Calculated properties

compound, space group, system, functional, remark, result, experimental value
NaBrF2, P63/mmc, "-1.5% uniaxial strain along [0001], other dimensions held", r2SCAN meta-GGA, -, "elastic strain energy 0.958 meV per atom; uniaxial stress (+ tensile, − compressive) -1.140 GPa", -
Ga4P2AsSb, P3m1, -, mBEEF, -, formation energy from the elements -0.32 eV/atom, -
VCdI4, C2/m, -, rVV10, -, m_e* 0.45 mₑ, -
VNi5, P4/mmm, -, DFT (PBEsol), without LO-TO splitting, highest optical phonon frequency at Γ 300 cm-1, -
RbNaCa2AsSb, P4mm, -, PET-OMAD-S (machine-learned potential), without LO-TO splitting, highest optical phonon frequency at Γ 215 cm-1, -
MgO, Fm-3m, -, PET-OMAD-S (machine-learned potential), -, incompressibility 163 GPa, bulk modulus 159.9 GPa
ZrCoPtZn, F-43m, -, MS-B86bl, -, total magnetic moment per atom 0.26 μB/atom, -
VTaCO, P-6m2, -, LAK, -, average DOS within approximately ±0.2 eV of the Fermi level 0.651 states/eV per atom; avg. Fermi velocity v_F 3.042 10⁵ m/s, -
YScIn2N4, P-42m, -, PET-MAD-S 1.6 (machine-learned potential), -, G_Hill 42.71 GPa; VRH-averaged elastic modulus E 115.2 GPa; max. Γ phonon freq. (computed cell) 603.9 cm-1; alloy formation enthalpy from the P-43m parent compounds YSc3N4 and YIn3N4 -3.426 meV per atom; Hill-averaged Poisson ratio 0.349; polycrystalline longitudinal sound velocity 5.822 km s⁻¹, -
Ti2CSi MAX phase, -, "+1.5% biaxial strain in the (0001) plane, other dimensions held", HISS, -, lowest optical-branch frequency at the BZ center (negative for an imaginary mode) 122.4 cm-1, -
GaAl7N8, P3m1, -, HSE06 hybrid DFT, -, computed energy gap 4.88 eV, -
Mg2GeO4, P-3m1, -, rigid-ion Morse (force field), -, G_Hill 47.98 GPa; VRH-averaged elastic modulus E 125.4 GPa; stiffness matrix element C11 146.3 GPa; stiffness matrix element C12 79.88 GPa; stiffness matrix element C13 62.09 GPa; stiffness matrix element C33 308.1 GPa, "Mg2GeO4 (spinel, Fd-3m): shear modulus 110 GPa (single crystal, 298 K)"